DFT results

Within r2SCAN, Hf8B5C3 (space group I4/mmm, tetragonal) (remark: doubtful) is found to have an energy of mixing from HfC and HfB in the Fm-3m structure of 23.70 meV/atom.